Relaxed structures from a DFT study of a neutral As atom on N's site in clean GaN(10-10)

They can include metastable forms and reference structures, such as a clean host or a free molecule. Learned potentials proposed many of the starting structures, and made any amorphous part.

A slab (AsGa80H16N79), relaxed in r2SCAN+rVV10 with the first 48 atoms held:
176
Lattice="12.7076 0 0 0 10.3482 0 0 0 25" pbc="T T F"
H 0 4.658 6
H 3.177 4.658 6
H 6.354 4.658 6
H 9.531 4.658 6
H 0 9.832 6
H 3.177 9.832 6
H 6.354 9.832 6
H 9.531 9.832 6
H 0 2.281 6.529
H 3.177 2.281 6.529
H 6.354 2.281 6.529
H 9.531 2.281 6.529
H 0 7.455 6.529
H 3.177 7.455 6.529
H 6.354 7.455 6.529
H 9.531 7.455 6.529
Ga 0 0 7.483
Ga 3.177 0 7.483
Ga 6.354 0 7.483
Ga 9.531 0 7.483
N 0 1.949 7.483
N 3.177 1.949 7.483
N 6.354 1.949 7.483
N 9.531 1.949 7.483
Ga 0 5.174 7.483
Ga 3.177 5.174 7.483
Ga 6.354 5.174 7.483
Ga 9.531 5.174 7.483
N 0 7.123 7.483
N 3.177 7.123 7.483
N 6.354 7.123 7.483
N 9.531 7.123 7.483
Ga 1.589 2.587 8.4
Ga 4.765 2.587 8.4
Ga 7.942 2.587 8.4
Ga 11.119 2.587 8.4
N 1.589 4.536 8.4
N 4.765 4.536 8.4
N 7.942 4.536 8.4
N 11.119 4.536 8.4
Ga 1.589 7.761 8.4
Ga 4.765 7.761 8.4
Ga 7.942 7.761 8.4
Ga 11.119 7.761 8.4
N 1.589 9.71 8.4
N 4.765 9.71 8.4
N 7.942 9.71 8.4
N 11.119 9.71 8.4
N 1.59 1.931 10.217
N 4.765 1.931 10.217
N 7.941 1.931 10.217
N 11.119 1.932 10.218
Ga 1.59 5.148 10.23
Ga 4.765 5.148 10.23
Ga 7.94 5.148 10.23
Ga 11.119 5.147 10.232
N 1.589 7.104 10.216
N 4.765 7.105 10.217
N 7.941 7.104 10.216
N 11.119 7.104 10.217
Ga 1.589 10.322 10.229
Ga 4.765 10.322 10.229
Ga 7.942 10.322 10.229
Ga 11.119 10.322 10.229
Ga 0.002 2.571 11.145
Ga 3.178 2.571 11.146
Ga 6.353 2.571 11.146
Ga 9.529 2.571 11.145
Ga 0.001 7.745 11.143
Ga 3.177 7.745 11.144
Ga 6.353 7.745 11.144
Ga 9.53 7.745 11.143
N 0.003 4.518 11.158
N 3.179 4.519 11.162
N 6.352 4.519 11.162
N 9.528 4.518 11.158
N 0 9.692 11.155
N 3.177 9.692 11.156
N 6.354 9.692 11.156
N 9.53 9.692 11.155
N 0.004 1.93 12.979
N 3.179 1.93 12.979
N 6.352 1.93 12.979
N 9.527 1.93 12.979
Ga 0.006 5.151 12.992
Ga 3.181 5.153 12.996
Ga 6.35 5.153 12.996
Ga 9.525 5.151 12.992
N 0.002 7.102 12.976
N 3.178 7.103 12.977
N 6.353 7.103 12.977
N 9.529 7.102 12.976
Ga 0.001 10.327 12.987
Ga 3.177 10.327 12.988
Ga 6.354 10.327 12.988
Ga 9.53 10.327 12.987
Ga 1.592 2.572 13.895
Ga 4.765 2.573 13.894
Ga 7.938 2.572 13.895
Ga 11.119 2.571 13.886
N 1.597 4.519 13.917
N 4.765 4.521 13.924
N 7.934 4.519 13.917
N 11.119 4.516 13.892
Ga 1.589 7.746 13.888
Ga 4.765 7.747 13.889
Ga 7.942 7.746 13.888
Ga 11.119 7.747 13.883
N 1.589 9.692 13.902
N 4.765 9.693 13.901
N 7.942 9.692 13.902
N 11.119 9.692 13.898
N 1.597 1.931 15.737
N 4.765 1.928 15.733
N 7.934 1.931 15.737
N 11.119 1.924 15.725
Ga 11.119 5.144 15.735
N 1.59 7.095 15.728
N 4.765 7.101 15.73
N 7.941 7.095 15.728
N 11.119 7.099 15.723
Ga 1.588 10.322 15.75
Ga 4.765 10.32 15.749
Ga 7.943 10.322 15.75
Ga 11.119 10.316 15.748
Ga 1.598 5.14 15.77
Ga 4.765 5.149 15.777
Ga 7.933 5.14 15.77
Ga -0.001 2.584 16.603
Ga 3.189 2.581 16.629
Ga 6.342 2.581 16.629
Ga 9.532 2.584 16.603
N 9.536 4.522 16.64
N 12.702 4.521 16.64
Ga 0 7.76 16.599
Ga 3.175 7.764 16.601
Ga 6.356 7.764 16.601
Ga 9.531 7.76 16.599
N 0 9.696 16.649
N 3.177 9.698 16.646
N 6.354 9.698 16.646
N 9.53 9.696 16.649
N 3.192 4.524 16.71
N 6.339 4.524 16.71
N 3.183 1.895 18.5
N 6.348 1.895 18.5
N 9.536 1.898 18.491
N 12.702 1.898 18.491
N 3.164 7.093 18.485
N 6.366 7.093 18.485
N 9.536 7.079 18.49
N 12.703 7.079 18.49
Ga 3.121 5.145 18.632
Ga 6.41 5.145 18.631
Ga 9.56 5.132 18.562
Ga 12.679 5.132 18.562
Ga 3.171 10.296 18.571
Ga 6.36 10.296 18.571
Ga 9.535 10.307 18.579
Ga 12.703 10.307 18.579
Ga 1.585 2.71 19.132
Ga 7.946 2.71 19.132
Ga 11.119 2.721 19.134
Ga 1.577 7.904 19.131
Ga 4.765 7.889 19.141
Ga 7.954 7.904 19.131
Ga 11.119 7.899 19.132
Ga 4.765 2.591 19.312
N 1.524 4.498 19.37
N 8.007 4.498 19.37
N 11.119 4.51 19.387
N 1.584 9.694 19.384
N 4.765 9.688 19.373
N 7.947 9.694 19.384
N 11.119 9.688 19.385
As 4.766 4.662 20.347

A slab (AsGa80H16N79), relaxed in r2SCAN+rVV10 with the first 48 atoms held:
176
Lattice="12.7076 0 0 0 10.3482 0 0 0 25" pbc="T T F"
H 0 4.658 6
H 3.177 4.658 6
H 6.354 4.658 6
H 9.531 4.658 6
H 0 9.832 6
H 3.177 9.832 6
H 6.354 9.832 6
H 9.531 9.832 6
H 0 2.281 6.529
H 3.177 2.281 6.529
H 6.354 2.281 6.529
H 9.531 2.281 6.529
H 0 7.455 6.529
H 3.177 7.455 6.529
H 6.354 7.455 6.529
H 9.531 7.455 6.529
Ga 0 0 7.483
Ga 3.177 0 7.483
Ga 6.354 0 7.483
Ga 9.531 0 7.483
N 0 1.949 7.483
N 3.177 1.949 7.483
N 6.354 1.949 7.483
N 9.531 1.949 7.483
Ga 0 5.174 7.483
Ga 3.177 5.174 7.483
Ga 6.354 5.174 7.483
Ga 9.531 5.174 7.483
N 0 7.123 7.483
N 3.177 7.123 7.483
N 6.354 7.123 7.483
N 9.531 7.123 7.483
Ga 1.589 2.587 8.4
Ga 4.765 2.587 8.4
Ga 7.942 2.587 8.4
Ga 11.119 2.587 8.4
N 1.589 4.536 8.4
N 4.765 4.536 8.4
N 7.942 4.536 8.4
N 11.119 4.536 8.4
Ga 1.589 7.761 8.4
Ga 4.765 7.761 8.4
Ga 7.942 7.761 8.4
Ga 11.119 7.761 8.4
N 1.589 9.71 8.4
N 4.765 9.71 8.4
N 7.942 9.71 8.4
N 11.119 9.71 8.4
N 1.59 1.93 10.218
N 4.764 1.93 10.218
N 7.941 1.931 10.219
N 11.121 1.931 10.219
Ga 1.59 5.147 10.229
Ga 4.764 5.147 10.229
Ga 7.941 5.147 10.228
Ga 11.12 5.147 10.228
N 1.59 7.104 10.216
N 4.764 7.104 10.216
N 7.941 7.105 10.215
N 11.12 7.105 10.215
Ga 1.59 10.322 10.231
Ga 4.764 10.322 10.231
Ga 7.941 10.323 10.231
Ga 11.12 10.323 10.231
Ga 0.003 2.57 11.147
Ga 6.351 2.57 11.147
Ga 9.531 2.57 11.146
Ga 0.001 7.746 11.141
Ga 3.177 7.745 11.145
Ga 6.353 7.746 11.141
Ga 9.531 7.748 11.137
Ga 3.177 2.569 11.151
N 0.002 4.517 11.155
N 3.177 4.517 11.158
N 6.352 4.517 11.155
N 9.531 4.517 11.151
N 0.002 9.693 11.161
N 3.177 9.692 11.163
N 6.352 9.693 11.161
N 9.531 9.695 11.159
N 0.006 1.929 12.982
N 3.177 1.927 12.987
N 6.348 1.929 12.982
N 9.531 1.931 12.983
Ga 3.177 5.15 12.991
Ga 0.004 5.152 12.986
Ga 6.35 5.152 12.986
Ga 9.531 5.153 12.979
N 0.001 7.104 12.971
N 3.177 7.102 12.978
N 6.352 7.104 12.971
N 9.531 7.104 12.965
Ga 0.004 10.327 12.997
Ga 3.177 10.325 12.999
Ga 6.349 10.327 12.997
Ga 9.531 10.329 12.994
Ga 1.591 2.567 13.906
Ga 4.763 2.567 13.906
Ga 7.936 2.572 13.891
Ga 11.125 2.572 13.891
N 1.589 4.513 13.906
N 4.764 4.513 13.906
N 7.943 4.518 13.893
N 11.119 4.518 13.893
Ga 1.587 7.748 13.886
Ga 4.766 7.748 13.886
Ga 7.944 7.75 13.875
Ga 11.117 7.75 13.875
N 1.59 9.695 13.922
N 4.764 9.695 13.922
N 7.94 9.696 13.909
N 11.121 9.696 13.909
N 7.933 1.931 15.734
N 11.128 1.931 15.734
Ga 7.944 5.148 15.733
Ga 11.117 5.148 15.733
N 1.572 7.092 15.72
N 4.782 7.092 15.72
N 7.945 7.104 15.708
N 11.116 7.104 15.708
N 1.599 1.924 15.754
N 4.755 1.924 15.754
Ga 1.582 5.141 15.75
Ga 4.772 5.141 15.75
Ga 1.601 10.315 15.782
Ga 4.753 10.315 15.782
Ga 7.938 10.326 15.762
Ga 11.123 10.326 15.762
Ga 0.011 2.569 16.641
Ga 6.343 2.569 16.641
Ga 9.531 2.595 16.582
N 6.361 4.507 16.64
N 9.531 4.533 16.647
N 12.7 4.507 16.64
Ga 3.177 7.71 16.588
Ga 6.365 7.789 16.584
Ga 9.531 7.762 16.588
Ga 12.697 7.789 16.584
Ga 3.177 2.606 16.654
N 3.177 4.537 16.663
N 3.177 9.638 16.674
N 0.003 9.723 16.683
N 6.351 9.723 16.683
N 9.531 9.697 16.655
N 6.443 7.081 18.424
N 12.619 7.081 18.424
N 9.531 1.893 18.46
Ga 6.436 5.178 18.509
Ga 12.625 5.178 18.508
N 3.177 7.036 18.462
N 9.531 7.096 18.486
N 6.399 1.924 18.558
N 12.663 1.924 18.558
Ga 3.177 5.101 18.584
Ga 9.531 5.158 18.575
Ga 0.03 10.292 18.647
Ga 6.323 10.292 18.647
Ga 9.531 10.31 18.58
Ga 3.177 9.919 18.665
As 3.177 1.824 19.013
Ga 8 2.726 19.125
Ga 11.061 2.725 19.125
Ga 7.963 7.933 19.13
Ga 11.099 7.933 19.13
Ga 1.532 7.69 19.164
Ga 4.822 7.69 19.164
N 7.961 4.514 19.387
N 11.1 4.514 19.387
N 1.508 4.753 19.441
N 4.846 4.753 19.441
N 1.533 9.475 19.445
N 4.82 9.475 19.445
N 7.95 9.716 19.411
N 11.112 9.716 19.411
Ga 1.286 2.957 19.452
Ga 5.068 2.957 19.452

A slab (AsGa80H16N79), relaxed in r2SCAN+rVV10 with the first 48 atoms held:
176
Lattice="12.7076 0 0 0 10.3482 0 0 0 25" pbc="T T F"
H 0 4.658 6
H 3.177 4.658 6
H 6.354 4.658 6
H 9.531 4.658 6
H 0 9.832 6
H 3.177 9.832 6
H 6.354 9.832 6
H 9.531 9.832 6
H 0 2.281 6.529
H 3.177 2.281 6.529
H 6.354 2.281 6.529
H 9.531 2.281 6.529
H 0 7.455 6.529
H 3.177 7.455 6.529
H 6.354 7.455 6.529
H 9.531 7.455 6.529
Ga 0 0 7.483
Ga 3.177 0 7.483
Ga 6.354 0 7.483
Ga 9.531 0 7.483
N 0 1.949 7.483
N 3.177 1.949 7.483
N 6.354 1.949 7.483
N 9.531 1.949 7.483
Ga 0 5.174 7.483
Ga 3.177 5.174 7.483
Ga 6.354 5.174 7.483
Ga 9.531 5.174 7.483
N 0 7.123 7.483
N 3.177 7.123 7.483
N 6.354 7.123 7.483
N 9.531 7.123 7.483
Ga 1.589 2.587 8.4
Ga 4.765 2.587 8.4
Ga 7.942 2.587 8.4
Ga 11.119 2.587 8.4
N 1.589 4.536 8.4
N 4.765 4.536 8.4
N 7.942 4.536 8.4
N 11.119 4.536 8.4
Ga 1.589 7.761 8.4
Ga 4.765 7.761 8.4
Ga 7.942 7.761 8.4
Ga 11.119 7.761 8.4
N 1.589 9.71 8.4
N 4.765 9.71 8.4
N 7.942 9.71 8.4
N 11.119 9.71 8.4
N 1.59 1.931 10.22
N 4.764 1.931 10.22
N 7.944 1.93 10.217
N 11.117 1.93 10.217
Ga 1.589 5.147 10.23
Ga 4.764 5.147 10.23
Ga 7.949 5.15 10.222
Ga 11.112 5.15 10.222
N 1.588 7.106 10.22
N 4.766 7.106 10.22
N 7.945 7.107 10.218
N 11.117 7.107 10.218
Ga 1.589 10.322 10.231
Ga 4.765 10.322 10.231
Ga 7.944 10.322 10.231
Ga 11.118 10.322 10.231
Ga -0.001 2.568 11.146
Ga 6.355 2.568 11.146
Ga 9.531 2.57 11.149
N 6.364 4.515 11.135
N 12.698 4.515 11.135
Ga 3.177 7.743 11.15
Ga 6.357 7.749 11.144
Ga 12.705 7.749 11.144
Ga 3.177 2.574 11.152
N 3.177 4.521 11.162
N 9.531 4.519 11.16
Ga 9.531 7.747 11.15
N -0.001 9.695 11.159
N 3.177 9.693 11.161
N 6.355 9.695 11.159
N 9.531 9.694 11.163
N 3.177 1.939 12.991
N 6.358 1.931 12.982
N 9.531 1.93 12.984
N 12.704 1.931 12.981
Ga 3.177 5.145 13.004
Ga 6.383 5.151 12.954
Ga 9.531 5.154 12.992
Ga 12.678 5.151 12.954
N 3.177 7.097 12.988
N 6.361 7.103 12.977
N 9.531 7.106 12.986
N 12.701 7.103 12.977
Ga 3.177 10.335 12.993
Ga 6.358 10.331 12.993
Ga 9.531 10.327 12.998
Ga 12.704 10.331 12.993
Ga 1.584 2.56 13.912
Ga 4.77 2.56 13.912
Ga 7.944 2.573 13.9
Ga 11.118 2.573 13.9
N 1.547 4.513 13.862
N 4.807 4.513 13.862
N 7.948 4.521 13.914
N 11.114 4.521 13.914
Ga 7.943 7.748 13.902
Ga 11.119 7.748 13.902
Ga 1.585 7.759 13.879
Ga 4.769 7.759 13.879
N 1.589 9.691 13.896
N 4.765 9.691 13.896
N 7.941 9.693 13.916
N 11.12 9.693 13.916
N 1.554 1.836 15.729
N 4.8 1.836 15.729
N 7.943 1.928 15.741
N 11.118 1.928 15.741
Ga 1.387 5.221 15.658
Ga 4.967 5.222 15.658
N 7.95 7.101 15.746
N 11.111 7.101 15.746
N 1.549 7.165 15.733
N 4.805 7.165 15.733
Ga 7.979 5.144 15.773
Ga 11.082 5.144 15.773
Ga 1.571 10.24 15.766
Ga 4.783 10.24 15.766
Ga 7.945 10.324 15.766
Ga 11.116 10.324 15.766
Ga 3.177 2.295 16.649
Ga 0.006 2.582 16.621
Ga 6.348 2.582 16.621
Ga 9.531 2.583 16.623
Ga 6.381 7.773 16.648
Ga 9.531 7.772 16.625
Ga 12.681 7.773 16.648
N 6.423 4.522 16.697
N 9.531 4.515 16.686
N 12.639 4.522 16.697
Ga 3.177 7.692 16.673
N 3.177 9.658 16.709
N 6.376 9.697 16.695
N 9.531 9.705 16.672
N 12.686 9.697 16.695
As 3.177 4.564 16.871
N 0.008 1.934 18.518
N 6.346 1.934 18.518
N 9.531 1.911 18.518
N 0.006 7.076 18.542
N 6.347 7.076 18.542
N 9.531 7.087 18.518
N 3.177 1.849 18.618
Ga 9.531 5.14 18.609
Ga 6.363 10.336 18.611
Ga 9.531 10.315 18.603
Ga 12.699 10.336 18.611
Ga 0.014 5.128 18.655
Ga 6.34 5.128 18.655
N 3.177 7.122 18.707
Ga 3.177 10.273 18.679
Ga 3.177 5.216 19.144
Ga 1.597 2.728 19.207
Ga 4.757 2.728 19.207
Ga 7.944 2.738 19.156
Ga 11.117 2.738 19.156
Ga 1.554 7.937 19.225
Ga 4.8 7.937 19.225
Ga 7.945 7.903 19.164
Ga 11.117 7.903 19.164
N 7.951 4.525 19.421
N 11.111 4.525 19.421
N 7.945 9.696 19.405
N 11.116 9.696 19.405
N 1.557 9.723 19.454
N 4.797 9.723 19.454
N 1.513 4.493 19.664
N 4.841 4.493 19.664

A slab (AsGa80H16N79), relaxed in r2SCAN+rVV10 with the first 48 atoms held:
176
Lattice="12.7076 0 0 0 10.3482 0 0 0 25" pbc="T T F"
H 0 4.658 6
H 3.177 4.658 6
H 6.354 4.658 6
H 9.531 4.658 6
H 0 9.832 6
H 3.177 9.832 6
H 6.354 9.832 6
H 9.531 9.832 6
H 0 2.281 6.529
H 3.177 2.281 6.529
H 6.354 2.281 6.529
H 9.531 2.281 6.529
H 0 7.455 6.529
H 3.177 7.455 6.529
H 6.354 7.455 6.529
H 9.531 7.455 6.529
Ga 0 0 7.483
Ga 3.177 0 7.483
Ga 6.354 0 7.483
Ga 9.531 0 7.483
N 0 1.949 7.483
N 3.177 1.949 7.483
N 6.354 1.949 7.483
N 9.531 1.949 7.483
Ga 0 5.174 7.483
Ga 3.177 5.174 7.483
Ga 6.354 5.174 7.483
Ga 9.531 5.174 7.483
N 0 7.123 7.483
N 3.177 7.123 7.483
N 6.354 7.123 7.483
N 9.531 7.123 7.483
Ga 1.589 2.587 8.4
Ga 4.765 2.587 8.4
Ga 7.942 2.587 8.4
Ga 11.119 2.587 8.4
N 1.589 4.536 8.4
N 4.765 4.536 8.4
N 7.942 4.536 8.4
N 11.119 4.536 8.4
Ga 1.589 7.761 8.4
Ga 4.765 7.761 8.4
Ga 7.942 7.761 8.4
Ga 11.119 7.761 8.4
N 1.589 9.71 8.4
N 4.765 9.71 8.4
N 7.942 9.71 8.4
N 11.119 9.71 8.4
N 1.567 1.924 10.203
N 4.765 1.93 10.212
N 7.964 1.924 10.203
N 11.119 1.931 10.222
Ga 4.765 5.148 10.232
Ga 11.119 5.147 10.233
Ga 1.582 5.151 10.229
Ga 7.948 5.151 10.229
N 1.585 7.107 10.218
N 4.765 7.105 10.222
N 7.946 7.107 10.219
N 11.119 7.105 10.22
Ga 1.584 10.317 10.233
Ga 4.765 10.319 10.232
Ga 7.946 10.317 10.233
Ga 11.119 10.321 10.235
Ga 3.151 2.568 11.104
Ga 6.38 2.568 11.104
Ga 3.173 7.749 11.146
Ga 6.357 7.749 11.146
Ga 9.535 2.569 11.157
Ga 12.704 2.569 11.157
N -0.001 4.519 11.167
N 3.171 4.516 11.153
N 6.359 4.516 11.153
N 9.532 4.519 11.167
Ga 9.533 7.745 11.154
Ga 12.705 7.745 11.154
N -0.001 9.693 11.171
N 3.175 9.693 11.161
N 6.356 9.693 11.161
N 9.532 9.693 11.171
N 3.143 1.925 12.921
N 6.388 1.925 12.921
N 9.532 1.932 12.994
N 12.706 1.932 12.994
Ga 9.533 5.149 13.003
Ga 12.705 5.149 13.003
Ga 3.148 5.163 12.983
Ga 6.382 5.163 12.983
N 3.151 7.099 12.977
N 6.38 7.099 12.977
N 9.532 7.104 12.99
N 12.706 7.104 12.99
Ga 0 10.33 13.007
Ga 3.187 10.315 13.004
Ga 6.344 10.315 13.004
Ga 9.531 10.33 13.007
Ga 4.765 2.668 13.662
Ga 1.591 2.561 13.92
Ga 7.94 2.561 13.92
Ga 11.119 2.57 13.914
N 1.585 4.508 13.927
N 7.946 4.508 13.927
N 11.119 4.519 13.929
N 4.765 4.589 13.878
Ga 4.765 7.663 13.882
Ga 11.119 7.746 13.907
Ga 1.582 7.758 13.906
Ga 7.949 7.758 13.906
N 4.765 9.594 13.882
N 1.592 9.706 13.932
N 7.939 9.706 13.932
N 11.119 9.693 13.927
N 1.558 7.095 15.739
N 7.972 7.095 15.739
N 1.51 1.921 15.777
As 4.765 1.885 15.795
N 8.021 1.921 15.777
N 11.119 1.918 15.755
Ga 4.765 5.087 15.794
Ga 11.119 5.149 15.781
Ga 1.551 5.158 15.768
Ga 7.98 5.158 15.768
N 4.765 7.065 15.764
N 11.119 7.103 15.753
Ga 4.765 9.97 15.794
Ga 1.592 10.305 15.797
Ga 7.938 10.305 15.797
Ga 11.119 10.315 15.781
Ga 9.539 7.768 16.638
Ga 12.7 7.768 16.638
Ga 9.576 2.585 16.663
Ga 12.662 2.585 16.663
N 9.544 4.521 16.699
N 12.694 4.521 16.699
N 3.122 4.609 16.735
N 6.409 4.609 16.735
Ga 3.145 7.659 16.667
Ga 6.386 7.659 16.667
N 3.128 9.583 16.724
N 6.403 9.583 16.724
N 9.537 9.7 16.697
N 12.701 9.7 16.697
Ga 2.931 2.697 16.812
Ga 6.6 2.697 16.812
N 0 7.081 18.528
N 9.531 7.081 18.528
N 9.543 1.909 18.567
N 12.696 1.909 18.567
Ga 9.535 5.139 18.623
Ga 12.704 5.139 18.623
N 3.176 7.074 18.589
N 6.355 7.074 18.589
Ga 3.158 10.3 18.627
Ga 6.373 10.3 18.627
Ga 9.536 10.308 18.632
Ga 12.703 10.308 18.632
N 3.107 1.905 18.655
N 6.424 1.905 18.655
Ga 3.169 5.142 18.684
Ga 6.362 5.142 18.684
Ga 4.765 2.689 19.168
Ga 11.119 2.733 19.207
Ga 1.578 7.901 19.189
Ga 4.765 7.919 19.184
Ga 7.952 7.901 19.189
Ga 11.119 7.896 19.17
Ga 1.538 2.723 19.31
Ga 7.993 2.723 19.31
N 4.765 4.481 19.421
N 11.119 4.527 19.435
N 1.575 9.689 19.447
N 4.765 9.712 19.413
N 7.955 9.689 19.447
N 11.119 9.684 19.434
N 1.567 4.527 19.463
N 7.964 4.527 19.462

A slab (AsGa80H16N79), relaxed in r2SCAN+rVV10 with the first 48 atoms held:
176
Lattice="12.7076 0 0 0 10.3482 0 0 0 25" pbc="T T F"
H 0 4.658 6
H 3.177 4.658 6
H 6.354 4.658 6
H 9.531 4.658 6
H 0 9.832 6
H 3.177 9.832 6
H 6.354 9.832 6
H 9.531 9.832 6
H 0 2.281 6.529
H 3.177 2.281 6.529
H 6.354 2.281 6.529
H 9.531 2.281 6.529
H 0 7.455 6.529
H 3.177 7.455 6.529
H 6.354 7.455 6.529
H 9.531 7.455 6.529
Ga 0 0 7.483
Ga 3.177 0 7.483
Ga 6.354 0 7.483
Ga 9.531 0 7.483
N 0 1.949 7.483
N 3.177 1.949 7.483
N 6.354 1.949 7.483
N 9.531 1.949 7.483
Ga 0 5.174 7.483
Ga 3.177 5.174 7.483
Ga 6.354 5.174 7.483
Ga 9.531 5.174 7.483
N 0 7.123 7.483
N 3.177 7.123 7.483
N 6.354 7.123 7.483
N 9.531 7.123 7.483
Ga 1.589 2.587 8.4
Ga 4.765 2.587 8.4
Ga 7.942 2.587 8.4
Ga 11.119 2.587 8.4
N 1.589 4.536 8.4
N 4.765 4.536 8.4
N 7.942 4.536 8.4
N 11.119 4.536 8.4
Ga 1.589 7.761 8.4
Ga 4.765 7.761 8.4
Ga 7.942 7.761 8.4
Ga 11.119 7.761 8.4
N 1.589 9.71 8.4
N 4.765 9.71 8.4
N 7.942 9.71 8.4
N 11.119 9.71 8.4
N 1.556 1.921 10.181
N 4.798 1.921 10.181
N 7.944 1.933 10.226
N 11.117 1.933 10.226
Ga 7.946 5.143 10.237
Ga 11.116 5.143 10.237
Ga 1.559 5.162 10.227
Ga 4.794 5.162 10.227
N 1.562 7.101 10.216
N 4.792 7.101 10.216
N 7.945 7.105 10.223
N 11.117 7.105 10.223
Ga 1.598 10.304 10.243
Ga 4.756 10.304 10.243
Ga 7.942 10.324 10.238
Ga 11.119 10.324 10.238
Ga 3.177 2.668 10.932
N 3.177 4.592 11.133
Ga 3.177 7.656 11.138
N 3.177 9.585 11.132
Ga 6.358 2.559 11.177
Ga 9.531 2.568 11.162
Ga 12.703 2.559 11.177
N 6.359 4.508 11.179
N 9.531 4.519 11.179
N 12.702 4.508 11.179
Ga 9.531 7.744 11.159
Ga 6.364 7.755 11.161
Ga 12.698 7.755 11.161
N 0.001 9.704 11.182
N 6.353 9.704 11.182
N 9.531 9.692 11.174
As 3.177 1.888 13.042
N 6.441 1.923 13.024
N 9.531 1.919 12.997
N 12.621 1.923 13.024
Ga 3.177 5.095 13.031
Ga 6.392 5.164 13.007
Ga 9.531 5.157 13.016
Ga 12.669 5.164 13.007
N 3.177 7.07 13.013
N 6.384 7.098 12.989
N 9.531 7.107 13
N 12.677 7.098 12.989
Ga 3.177 9.975 13.026
Ga 0 10.314 13.031
Ga 6.354 10.314 13.031
Ga 9.531 10.319 13.014
Ga 7.995 2.57 13.945
Ga 11.067 2.57 13.945
Ga 1.554 7.656 13.947
Ga 4.799 7.655 13.947
Ga 7.952 7.75 13.927
Ga 11.11 7.75 13.927
N 7.951 9.692 13.948
N 11.111 9.692 13.948
N 7.958 4.516 13.951
N 11.103 4.516 13.951
N 1.534 4.593 13.979
N 4.82 4.593 13.979
N 1.537 9.585 13.973
N 4.817 9.585 13.973
Ga 1.344 2.671 14.084
Ga 5.01 2.671 14.084
N 7.956 1.927 15.796
N 11.105 1.927 15.796
Ga 7.947 5.144 15.804
Ga 11.114 5.144 15.804
Ga 1.577 5.154 15.845
Ga 4.777 5.154 15.845
N 1.583 7.094 15.811
N 4.771 7.094 15.811
N 7.944 7.101 15.772
N 11.118 7.101 15.772
Ga 1.575 10.307 15.795
Ga 4.779 10.307 15.795
Ga 7.948 10.316 15.802
Ga 11.113 10.316 15.802
N 1.529 1.923 15.871
N 4.825 1.923 15.871
Ga 3.177 2.575 16.659
Ga 6.4 2.583 16.737
Ga 9.531 2.588 16.69
Ga 12.662 2.583 16.737
N 3.177 4.512 16.709
N 6.372 4.521 16.731
N 9.531 4.525 16.719
N 12.69 4.521 16.731
Ga 3.177 7.772 16.659
Ga 6.364 7.766 16.666
Ga 9.531 7.761 16.655
Ga 12.697 7.766 16.666
N 3.177 9.71 16.697
N 6.365 9.7 16.719
N 9.531 9.697 16.716
N 12.696 9.7 16.719
N 9.531 7.08 18.549
N 3.177 1.907 18.567
N 6.373 1.904 18.619
N 9.531 1.909 18.586
N 12.689 1.904 18.619
Ga 3.177 5.132 18.641
Ga 9.531 5.138 18.645
N 3.177 7.079 18.552
N 6.359 7.08 18.56
N 12.703 7.08 18.56
Ga 3.177 10.31 18.633
Ga 9.531 10.308 18.65
Ga 6.361 5.137 18.657
Ga 12.7 5.137 18.657
Ga 6.36 10.306 18.653
Ga 12.701 10.306 18.653
Ga 1.59 2.722 19.206
Ga 4.764 2.722 19.206
Ga 7.954 2.73 19.249
Ga 11.108 2.73 19.249
Ga 1.588 7.896 19.188
Ga 4.765 7.896 19.188
Ga 7.946 7.897 19.197
Ga 11.115 7.897 19.197
N 1.588 4.517 19.441
N 4.766 4.517 19.441
N 1.591 9.687 19.434
N 4.763 9.687 19.434
N 7.949 4.526 19.465
N 11.113 4.526 19.465
N 7.946 9.686 19.454
N 11.115 9.686 19.454
